the loss of one H atom from adsorbed HCOOH to the Ru(0001) surface, leaving COOH* and H*, at a PF₃ precoverage of 2.9 per nm² (lateral cell area: 1.02 nm²) was studied in optB88-vdW//rev-vdW-DF2 (remark: not checked against measurements), where its reaction energy (each species adsorbed separately) equals -0.52 eV.
the SiHCl₂–Cl bond-breaking step SiHCl₃* → SiHCl₂* + Cl* on Si-terminated CoSi₂(111) with 1.3 iPr-amd nm⁻² preadsorbed (1.49 nm² cell, iPr-amd: N,N'-diisopropylacetamidinate) was studied in RPBE//rev-vdW-DF2 (remark: not checked against measurements), where its reaction energy (each species adsorbed separately) equals 0.19 eV.
Within RPBE//rev-vdW-DF2, the reaction CHCHCCH* + O* → CHCCHC* + OH* on Rh(100) (remark: not checked against measurements) is found to have a reaction energy (each species adsorbed separately) of -0.02 eV.
Within optB88-vdW//rev-vdW-DF2, the reaction Hf(cyclo[C(CH2)CHCHCHCH])(MeCp)* → Hf(MeCp)* + cyclo[C(CH2)CHCHCHCH]* on Si-terminated HfSi(210) (axes b < c < a) (remark: this method puts whole depositions too far uphill; an adsorbate's ring lies on the surface, and has nearly left its metal) is found to have a reaction energy (each species adsorbed separately) of 0.39 eV.
MeCp* → cyclo[C(CH₂)CHCHCHCH]* + H* over Ir(100) was studied in rev-vdW-DF2 (remark: not checked against measurements), where its reaction energy (each species adsorbed separately) equals -0.45 eV.
the Al(C₂H₅)₃Cl* → Al(C₂H₅)₂Cl* + C₂H₅* step on Al-terminated D0₂₃ ZrAl₃(110) was studied in RPBE//rev-vdW-DF2 (remark: this method puts whole depositions too far uphill), where its reaction energy (each species adsorbed separately) equals -0.36 eV.
Within RPBE//r2SCAN+rVV10, the ligand transfer F* + AlCl(CH3)2 → CH3* + AlFCl(CH3), which hands CH3 to a top Zr atom (originally bonded to 5 F and 3 O; already with 2 CH3 in place of as many F) on fluorinated monoclinic ZrO2(-111), with 18.0 F per nm² (1.33 nm² cell) (remark: not checked against measurements; a surface atom is also pulled from its site; the starting surface has a lower form; the surface is metastable, as it has a lower form) is found to have a reaction energy (from the separated reactants to the separated products) of 0.00 eV, a reaction energy (from the separated reactants to the adsorbed products, before desorption) of -0.64 eV and a desorption energy of the gaseous product of 0.64 eV.
the reaction Ru(dmbd)(CO)3* → Ru(CH3C(CH)C(CH2)CH3)(CO)3* + H* on Al/Ru-terminated RuAl(110) (dmbd: 2,3-dimethylbutadiene) was studied in optB88-vdW//rev-vdW-DF2 (remark: this method puts whole depositions too far uphill), where its reaction energy (each species adsorbed separately) equals -0.98 eV.
the reaction Ni(dmap)* → Ni* + dmap* on Al/Ni-terminated NiAl(110) precovered with 5.3 Al(CH3) per nm² (0.94 nm² cell, dmap: 1-dimethylamino-2-propoxide) was studied in RPBE//rev-vdW-DF2 (remark: this method puts whole depositions too far uphill; an adsorbed state may be short-lived), where its reaction energy (each species adsorbed separately) equals -1.14 eV.
Within rev-vdW-DF2, the reaction HfNI2* → HfI2* + N* on Hf/N-terminated HfN(100) (remark: this method puts whole depositions too far uphill) is found to have a reaction energy (each species adsorbed separately) of 2.57 eV.
The etch step H(g) → H (on the site's neighbour Ge), with the surface's Ge-Ge parted (the first reaction of H• near the Ge-Ge back bond of (*Ge)3GeF) on Ge(111), with one F on each top Ge atom (1.25 nm² cell) was studied in rev-vdW-DF2//r2SCAN+rVV10 (remark: not checked against measurements; a state is metallic, and so sensitive to the k-mesh; a structure isn't fully relaxed), where its reaction energy (from the separated reactants to the product) equals -1.31 eV.
Within RPBE//r2SCAN+rVV10, the reaction SiCl3* → SiCl2* + Cl* (further dissociation; following Si2Cl6 → SiCl3* + SiCl3*; the grafted Si is bonded to one O of the surface; SiCl3 = trichlorosilyl) on bare wurtzite ZnO(10-10) (1.34 nm² cell) (remark: not checked against measurements) is found to have a reaction energy of -0.94 eV.
the reaction AlH(hfac)* → AlH* + hfac* on Al/Cu-terminated θ-CuAl2(101) (hfac: hexafluoroacetylacetonate) was studied in r2SCAN+rVV10//rev-vdW-DF2 (remark: this method puts whole depositions too far uphill; the surface itself rearranges), where its reaction energy (each species adsorbed separately) equals 0.83 eV.
The reaction Ge-Se + HBr → Ge-Br + H-Se of one molecule with one Ge-Se bond in GeSe₂ (amorphous) (lowest-lying among such bonds considered) was studied in r2SCAN+rVV10 (remark: this method missed its lab check on reaction energies; a learned potential made the glass), where its reaction energy (from the free gas and the empty glass, negative if favourable) equals -0.22 eV.
The reaction H(g) + H* → H2(g) (abstraction by a radical) at a surface Si atom at a step's edge on H-covered Si(001)-2×1 with unrebonded SB steps (lateral cell area of 4.73 nm²) was studied in RPBE//r2SCAN+rVV10 (remark: not checked against measurements), where its reaction energy (from the separated reactants to the separated products) equals -1.26 eV.
Within rev-vdW-DF2, the forward step dmap* + CH₃CH₂OH* → Hdmap* + CH₃CH₂O* on nickel(111) (Hdmap: 1-dimethylamino-2-propanol, dmap: 1-dimethylamino-2-propoxide) (remark: not checked against measurements) is found to have a reaction energy (each species adsorbed separately) of 0.21 eV.